Computed values

surface reaction RhCl(PF3)2_ads → Rh(PF3)2_ads + Cl_ads on Rh(211) with 7.9 × 10¹⁴ cm⁻² of preadsorbed CH3, 1.78 nm² cell
functional: optB88-vdW//rev-vdW-DF2
remark: the same calculation in rev-vdW-DF2 missed its lab check on clean surfaces' barriers; the barrier may be too high, as the path starts above the reactants' lowest state; the saddle has no imaginary mode on a rigid slab; the layer rearranges into a higher form than its reference, and a lower one may exist; the search may have missed a lower arrangement of the layer; the clean surface's value is doubtful
transition-state energy relative to that on the clean surface, both referenced to the gas phase: 3.95 eV

step HCOOH* → COOH* + H* on TMM-precovered Ru(10-15) (2.2 TMM/nm²), 1.35 nm² cell, tmm: trimethylenemethane
functional: RPBE//rev-vdW-DF2
remark: the layer has a lower arrangement that the search missed; the barrier may be too high, as the path starts above the reactants' lowest state; counts from the reactant's rearranged layer; the top may be too high, as its layer is in a higher form than the reactant's; the search may have missed a lower arrangement of the layer; the clean surface's value is doubtful
transition-state energy relative to that on the clean surface, both referenced to the gas phase: 0.47 eV

the reaction HCOOH* → CHOH* + O* on Ir(111) precovered with 1.9 acac per nm², 1.61 nm² cell, acac: acetylacetonate
functional: optB88-vdW//rev-vdW-DF2
remark: the same calculation in rev-vdW-DF2 missed its lab check on clean surfaces' barriers; the clean surface's cell may differ in width
transition-state energy relative to that on the clean surface, both referenced to the gas phase: -0.04 eV

decomposition (CH3)2NNH2* → N(CH3)2* + NH2* at 2.3 (EtCp) nm⁻² precoverage on Mo(110), 1.75 nm² cell
functional: RPBE//rev-vdW-DF2
remark: the clean surface's cell may differ in width
transition-state energy relative to that on the clean surface, both referenced to the gas phase: 1.55 eV

the reaction Ti(N(CH3)2)3(Cp)* → Ti(CH3NCH2)(N(CH3)2)2(Cp)* + H* on Si-terminated C54-TiSi2(111) precovered with 3.3 N(CH3)2 per nm², 1.82 nm² cell
functional: rev-vdW-DF2
remark: this method missed its lab check on clean surfaces' barriers; the surface itself rearranges; it binds differently on the clean surface
transition-state energy relative to that on the clean surface, both referenced to the gas phase: 0.87 eV

reaction AlH3(N(CH3)3)* → AlH3* + N(CH3)3* on Al-terminated Al3Ta(110) precovered with 15.1 F per nm², 1.4 nm² cell
functional: optB88-vdW//rev-vdW-DF2
remark: the same calculation in rev-vdW-DF2 missed its lab check on clean surfaces' barriers; the layer has a lower arrangement that the search missed; the surface itself rearranges; counts from the reactant's rearranged layer; the top may be too high, as its layer is in a higher form than the reactant's; the search may have missed a lower arrangement of the layer; may include a further rebuilding of the surface; only an estimate, as no saddle converged; it binds differently on the clean surface
transition-state energy relative to that on the clean surface, both referenced to the gas phase: 0.22 eV

cleavage of Si2Cl6* to 2 SiCl3* on Ni/Si-terminated NiSi(111) at 1.7 CH2CHCH2 nm⁻² precoverage, 1.16 nm² cell
functional: RPBE//rev-vdW-DF2
remark: the layer rearranges into a higher form than its reference, and a lower one may exist; DFT didn't follow the whole path; the clean surface's value is doubtful; it binds differently on the clean surface
transition-state energy relative to that on the clean surface, both referenced to the gas phase: 1.06 eV

the reaction SiH2I2* → SiHI2* + H* on Si-terminated CoSi2(111) precovered with 1.8 PF3 per nm², 1.12 nm² cell
functional: optB88-vdW//rev-vdW-DF2
remark: the same calculation in rev-vdW-DF2 missed its lab check on clean surfaces' barriers; the clean surface's value is doubtful
transition-state energy relative to that on the clean surface, both referenced to the gas phase: 0.07 eV

H2(ads) → 2 H(ads) on Al/Ni-terminated NiAl(110), H precoverage 14.9 nm⁻², 0.94 nm² cell
functional: rev-vdW-DF2
remark: this method missed its lab check on clean surfaces' barriers; DFT didn't follow the whole path; it binds differently on the clean surface
transition-state energy relative to that on the clean surface, both referenced to the gas phase: 0.15 eV

F transfer to the surface (MoF6* → MoF5* + F*) on the Si-terminated (112) slab of tetragonal MoSi2 with a preadsorbed Mo layer of 19.4 atoms nm⁻², 1.24 nm² cell
functional: rev-vdW-DF2
remark: this method missed its lab check on clean surfaces' barriers; it binds differently on the clean surface; the clean surface's value is doubtful; further bonds break past the saddle
transition-state energy relative to that on the clean surface, both referenced to the gas phase: -3.28 eV

reaction Ni(CH2CHCH2)2* → Ni(CH2CHCH2)(CH2CHCH)* + H* on Ni-terminated δ-Ni2Si(100) (axes b < a < c) precovered with 7.6 H per nm², 1.05 nm² cell
functional: RPBE//rev-vdW-DF2
remark: the layer rearranges into a higher form than its reference, and a lower one may exist; it binds differently on the clean surface
transition-state energy relative to that on the clean surface, both referenced to the gas phase: 0.86 eV

reaction RhCl(CO)2* → Rh(CO)2* + Cl* on Si-terminated MnP-type RhSi(011) (axes b < a < c) precovered with 7.6 Cl per nm², 1.58 nm² cell
functional: rev-vdW-DF2
remark: this method missed its lab check on clean surfaces' barriers; the layer rearranges into a higher form than its reference, and a lower one may exist
transition-state energy relative to that on the clean surface, both referenced to the gas phase: 1.39 eV